Compound & Space group & Functional & Remark & E$_{mix}$ (ref. ZnO and MgO, both Fm$\bar{3}$m) [meV atom⁻¹] \\
\hline
MgZn7O8 & Fm-3m & r2SCAN meta-GGA & doubtful: it includes the strain energy of another functional's geometry & -0.892 \\